Computed values

According to r²SCAN, ScHf₂Ni₃ in P4/mmm has a states at Fermi level with spin-orbit coupling of 0.62 per eV per atom and a cohesive energy with spin-orbit coupling of 5.39 eV/atom.